Computed values

We ran GFN1-xTB (tight binding) on In3AlNP3 (P3m1) and found that its stiffness matrix element C44 is 16.81 GPa, its Hill-averaged Poisson ratio is 0.344, its empirically predicted hardness H_V is 3.580 GPa, its v_L (polycrystal) is 4.800 km/s, its transverse sound velocity v_t of the polycrystalline aggregate is 2.338 km/s and its Debye temperature (elastic) is 275.4 K.
We ran SevenNet-l3i5 (machine-learned potential) on MnIn2Al6 (P-62c) and found that its stiffness matrix element C44 is 12.95 GPa and its Hill-averaged Poisson ratio is 0.416.